DFT results

Compound & Space group & System & Functional & Mean density of states in a window of roughly ±0.2 eV centred on EF [states/eV per atom] \\
\hline
(11-20)-oriented In2CO surface & #156 & 5.5 Å film & PBE & 0.352 \\
PdNiGe2 & #31 & - & LDA & 0.308 \\
(11-20)-oriented Si2CGe surface & #156 & 5.2 Å film & PBE+D3(BJ) & 0.481 \\
Mo & Im-3m & (001) surface, 11.0 Å film & r²SCAN & 0.899 \\